crystal; space group; functional; remark; E_form [eV atom⁻¹]
Zr2InN; R3m, no. 160; SG4; -; -1.19
KAg2PO4; I-42m, no. 121; PBEsol; -; -1.50
Ti2Te; Cmcm, no. 63; BEEF-vdW; doubtful: it includes the strain energy of another functional's geometry; -0.34
Bi3SbSe3; P21/m; TPSS; doubtful: it includes the strain energy of another functional's geometry; -0.25